Compound & Case & Method & Remark & Result \\
\hline
HfCp(NMe2)3 adsorbed on hydroxylated monoclinic HfO2(001), with 7.6 bridging OH per nm² & associative (non-dissociative) adsorption at 0.95 nm⁻² & ωB97M-V//r2SCAN+rVV10 & not checked against measurements; partly dissociated, with a bond stretched by over 18%; at best metastable, as a reacted form is lower in r2SCAN+rVV10 & E$_{slab}$+ads − E$_{slab}$ − E$_{ads}$,free -1.56 eV \\
RhF6 adsorbed on Si-terminated MnP-type RhSi(011) (axes b < a < c) precovered with 7.6 CH3 per nm² & simulation cell of 1.58 nm² in the surface plane & rev-vdW-DF2 & this method missed its lab check on clean surfaces; the layer rearranges into a higher form than its reference, and a lower one may exist; the search may have missed a lower arrangement of the layer & chemisorption or physisorption energy (negative if bound) -4.78 eV \\
MoF$_{6}$ on bare beta-Si$_{3}$N$_{4}$(0001) & associative (non-dissociative) adsorption at 0.67 nm⁻² & HSE06-D3//r2SCAN+rVV10 & not checked against measurements; partly dissociated, with a bond stretched by over 18%; the gap nearly closes, so it's sensitive to the cell and method; the surface is metastable, as it has a lower form; at best metastable, as a reacted form is lower in r2SCAN+rVV10 & E$_{slab}$+ads − E$_{slab}$ − E$_{ads}$,free -1.72 eV \\
Co(acac)3 adsorbed on Si-terminated CoSi2(111) precovered with 6.1 H per nm² & 1.49 nm² cell, acac: acetylacetonate & rev-vdW-DF2 & this method missed its lab check on clean surfaces & chemisorption or physisorption energy (negative if bound) -0.71 eV; change in adsorption energy relative to the clean surface (positive = weaker binding) 0.22 eV \\
atomic N adsorbed on hydroxylated α-Al2O3(1-102), with 4.1 terminal OH and 4.1 bridging OH per nm² & adsorbate loading of 0.82 per nm² & HSE06-D3//r2SCAN+rVV10 & not checked against measurements; at best metastable, as a reacted form is lower in r2SCAN+rVV10; a bond of the surface opens & E$_{slab}$+ads − E$_{slab}$ − E$_{ads}$,free -1.17 eV; adsorption energy with respect to 1/2 N$_{2}$(g) 3.73 eV \\
H$_{2}$O on Ru(0001) with 1.3 dmpd nm⁻² preadsorbed & 1.59 nm² cell, dmpd: 2,4-dimethylpentadienyl & optB88-vdW//rev-vdW-DF2 & the same calculation in rev-vdW-DF2 missed its lab check on clean surfaces & chemisorption or physisorption energy (negative if bound) -0.53 eV \\
O$_{2}$ on clean TiC(100) & associative (non-dissociative) adsorption at 0.82 nm⁻² & r2SCAN+rVV10 & this method missed its lab check; at best metastable, as a reacted form is lower in r2SCAN+rVV10 & E$_{slab}$+ads − E$_{slab}$ − E$_{ads}$,free -0.70 eV \\
TiF$_{4}$/C54-TiSi$_{2}$(111) (Si termination, H precoverage 17.6 nm⁻²) & simulation cell of 1.36 nm² in the surface plane & r2SCAN+rVV10//rev-vdW-DF2 & the same calculation in rev-vdW-DF2 missed its lab check on clean surfaces; the surface itself rearranges; the layer has a lower arrangement that the search missed; the search may have missed a lower arrangement of the layer; may include a further rebuilding of the surface & chemisorption or physisorption energy (negative if bound) -0.31 eV; change in adsorption energy relative to the clean surface (positive = weaker binding) -0.02 eV \\
HBr adsorbed on bare monoclinic WO3(001) & coverage 0.92 per nm², intact & r2SCAN+rVV10 & not checked against measurements; at best metastable, as a reacted form is lower in r2SCAN+rVV10 & E$_{slab}$+ads − E$_{slab}$ − E$_{ads}$,free -0.63 eV \\
CoCp(CO)2 adsorbed on Si(110), with one H on each top Si atom & associative (non-dissociative) adsorption at 0.80 nm⁻² & r2SCAN+rVV10 & not checked against measurements & E$_{slab}$+ads − E$_{slab}$ − E$_{ads}$,free -0.42 eV \\
CH$_{3}$N(CH$_{3}$)CH$_{2}$CH$_{2}$NCH$_{2}$ on the Al-terminated (10-11) surface of Ni$_{2}$Al$_{3}$ & - & r2SCAN+rVV10//rev-vdW-DF2 & the same calculation in rev-vdW-DF2 missed its lab check & chemisorption or physisorption energy (negative if bound) -3.34 eV; E$_{f}$ [CH$_{4}$(g)/NH$_{3}$(g)/H$_{2}$(g) reference] 3.64 eV \\
Ga(CH3)3 adsorbed on the clean IrO$_{2}$(110) surface & associative (non-dissociative) adsorption at 0.83 nm⁻² & rev-vdW-DF2 & the same calculation in r2SCAN+rVV10 missed its lab check; distant slab atoms move, so it may depend on the cell's size; the thin slab distorts; at best metastable, as a reacted form is lower in r2SCAN+rVV10 & E$_{slab}$+ads − E$_{slab}$ − E$_{ads}$,free -1.86 eV \\
SiH2Cl2 adsorbed on AlN(0001), with three F for every four top Al atoms & coverage 1.00 per nm², intact & RPBE-D3//r2SCAN+rVV10 & not checked against measurements; the slab has an unscreened polarization field; at best metastable, as a reacted form is lower in r2SCAN+rVV10; a bond of the surface opens & E$_{slab}$+ads − E$_{slab}$ − E$_{ads}$,free -1.31 eV \\
Si$_{3}$H$_{8}$ on Ni/Si-terminated NiSi(111) with 1.7 preadsorbed CH$_{2}$CHCH$_{2}$ per nm² & simulation cell of 1.16 nm² in the surface plane & r2SCAN+rVV10//rev-vdW-DF2 & the same calculation in rev-vdW-DF2 missed its lab check on clean surfaces & chemisorption or physisorption energy (negative if bound) -0.61 eV \\
CO$_{2}$ on fluorinated wurtzite ZnO(10-10), surface F density 11.9 × 10¹⁴ cm⁻² & associative (non-dissociative) adsorption at 0.75 nm⁻² & ωB97M-V//r2SCAN+rVV10 & not checked against measurements; the surface is metastable, as it has a lower form & E$_{slab}$+ads − E$_{slab}$ − E$_{ads}$,free -0.36 eV \\
RhH(CO)$_{4}$ adsorbed on CO-precovered Rh(111) with 7.9 CO per nm² & simulation cell of 1.01 nm² in the surface plane & r2SCAN+rVV10//rev-vdW-DF2 & the same calculation in rev-vdW-DF2 missed its lab check on clean surfaces; a bond is so stretched that an adsorbate may be little more than its pieces; a ligand is bound by another atom than usual; a pose with a barely broken bond is lower; an adsorbed state may be short-lived; the slab's lower magnetic state isn't used & chemisorption or physisorption energy (negative if bound) -3.31 eV \\
BH$_{3}$(ads) on F-precovered Ir(211) with an F areal density of 14.6 × 10^14 cm⁻² & simulation cell of 1.09 nm² in the surface plane & RPBE//rev-vdW-DF2 & the same calculation in rev-vdW-DF2 missed its lab check on clean surfaces; the layer rearranges into a higher form than its reference, and a lower one may exist; the layer has a lower arrangement that the search missed & chemisorption or physisorption energy (negative if bound) -0.63 eV \\
NiCp(NO) adsorbed on Ni-terminated δ-Ni2Si(100) (axes b < a < c) precovered with 2.9 N(CH3)2 per nm² & simulation cell of 1.05 nm² in the surface plane & RPBE//rev-vdW-DF2 & the same calculation in rev-vdW-DF2 missed its lab check on clean surfaces; the layer rearranges into a higher form than its reference, and a lower one may exist; an adsorbate's ring lies on the surface, and has nearly left its metal & chemisorption or physisorption energy (negative if bound) -0.18 eV; change in adsorption energy relative to the clean surface (positive = weaker binding) 1.16 eV \\
O$_{2}$ on clean GaSb(110) & associative (non-dissociative) adsorption at 0.63 nm⁻² & r2SCAN+rVV10 & this method missed its lab check; a bond of the surface opens & E$_{slab}$+ads − E$_{slab}$ − E$_{ads}$,free -1.45 eV \\
acetylacetone (enol) adsorbed on 4H-SiC(000-1), with one H on each top C atom & coverage 1.02 per nm², intact & RPBE-D3//r2SCAN+rVV10 & not checked against measurements & E$_{slab}$+ads − E$_{slab}$ − E$_{ads}$,free -0.53 eV \\
MoOCl$_{3}$ adsorbed on CH$_{3}$-precovered Mo(110) with 7.1 CH$_{3}$ per nm² & simulation cell of 1.12 nm² in the surface plane & r2SCAN+rVV10//rev-vdW-DF2 & the same calculation in rev-vdW-DF2 missed its lab check on clean surfaces; the layer rearranges into a higher form than its reference, and a lower one may exist & chemisorption or physisorption energy (negative if bound) -3.15 eV \\
CHF3 adsorbed on α-cristobalite SiO2(101) with 4.9 F per nm² & coverage 0.61 per nm², intact & rev-vdW-DF2//r2SCAN+rVV10 & not checked against measurements & E$_{slab}$+ads − E$_{slab}$ − E$_{ads}$,free -0.20 eV \\
GaMe3 adsorbed on GaAs(100)-(2×2), ending in As dimers with one H each & associative (non-dissociative) adsorption at 0.78 nm⁻² & rev-vdW-DF2//r2SCAN+rVV10 & not checked against measurements & E$_{slab}$+ads − E$_{slab}$ − E$_{ads}$,free -0.65 eV \\
SiClI$_{3}$ on a tetragonal MoSi$_{2}$(110) surface terminated by both Mo and Si atoms & - & rev-vdW-DF2 & this method missed its lab check & chemisorption or physisorption energy (negative if bound) -3.15 eV; formation energy with HCl(g), SiH$_{4}$(g), HI(g) and H$_{2}$(g) as reference species -5.90 eV \\
adsorbed CF$_{4}$ on a hydroxylated rutile SnO$_{2}$(110) slab with 4.7 terminal OH and 4.7 bridging OH per square nanometre & associative (non-dissociative) adsorption at 0.78 nm⁻² & rev-vdW-DF2//r2SCAN+rVV10 & not checked against measurements; depends on the slab's thickness & E$_{slab}$+ads − E$_{slab}$ − E$_{ads}$,free -0.18 eV \\
MoCl$_{5}$ adsorbed on OH/H$_{2}$O-terminated GaN(0001), 3 OH and 1 H$_{2}$O per 4 top Ga atoms & associative (non-dissociative) adsorption at 0.95 nm⁻² & HSE06-D3//r2SCAN+rVV10 & not checked against measurements; the slab has an unscreened polarization field; the surface is metastable, as it has a lower form; at best metastable, as a reacted form is lower in r2SCAN+rVV10; a bond of the surface opens & E$_{slab}$+ads − E$_{slab}$ − E$_{ads}$,free -2.06 eV \\
Zr(NEtMe)4 adsorbed on bare Al(111) & associative (non-dissociative) adsorption at 0.69 nm⁻² & vdW-DF2 & the same calculation in r2SCAN+rVV10 missed its lab check & E$_{slab}$+ads − E$_{slab}$ − E$_{ads}$,free -0.98 eV \\
Ru(CO)$_{4}$ adsorbed on the Ru/Si-terminated (110) facet of RuSi with CsCl-type structure at an I precoverage of 4.1 per nm² & simulation cell of 0.97 nm² in the surface plane & r2SCAN+rVV10//rev-vdW-DF2 & the same calculation in rev-vdW-DF2 missed its lab check on clean surfaces & chemisorption or physisorption energy (negative if bound) -2.62 eV \\
Ru(dmbd)(CO)3 adsorbed on Al-terminated RuAl(100) precovered with 16.1 H per nm² & 1.61 nm² cell, dmbd: 2,3-dimethylbutadiene & RPBE//rev-vdW-DF2 & the same calculation in rev-vdW-DF2 missed its lab check on clean surfaces & chemisorption or physisorption energy (negative if bound) -0.22 eV; change in adsorption energy relative to the clean surface (positive = weaker binding) -0.47 eV \\
acetylacetone (enol) adsorbed on bare tetragonal W2N(001), of the β-Mo2N type & coverage 0.68 per nm², intact & r2SCAN+rVV10 & this method missed its lab check; the surface is metastable, as it has a lower form & E$_{slab}$+ads − E$_{slab}$ − E$_{ads}$,free -3.91 eV \\
atomic Cl adsorbed on Co/Si-terminated CoSi(100) precovered with 3.4 N(CH3)2 per nm² & 1.17 nm² cell & optB88-vdW//rev-vdW-DF2 & the same calculation in rev-vdW-DF2 missed its lab check on clean surfaces & chemisorption or physisorption energy (negative if bound) -3.62 eV; change in adsorption energy relative to the clean surface (positive = weaker binding) -0.21 eV \\
CH$_{4}$ adsorbed on the clean anatase TiO$_{2}$(001) surface & associative (non-dissociative) adsorption at 0.78 nm⁻² & ωB97M-V//r2SCAN+rVV10 & the real surface's reconstruction is left out; the surface is metastable, as it has a lower form & E$_{slab}$+ads − E$_{slab}$ − E$_{ads}$,free -0.21 eV \\